CuGaSi2O6 (space group R3), +2% biaxial strain in the (0001) plane, other dimensions held by LDA → average electron effective mass 0.36 m0
WV$_2$CrN$_4$ (space group P3m1), P3m1 order with 9% unlike pairs by MS0 (remark: doubtful: it includes the strain energy of another functional's geometry) → ΔE relative to the P$\bar{6}$m2 ordered structure (18% unlike pairs) 9.405 meV atom⁻¹
C$_{10}$H$_{24}$N$_2$O$_4$ (space group C2/m) by RS-DDH → calculated bandgap 7.70 eV
Mo$_2$ZrSe$_8$ (space group P$\bar{3}$m1) by r²SCAN+D3(BJ) → direction-averaged hole mass m$_h$ (harmonic mean) 0.504 m0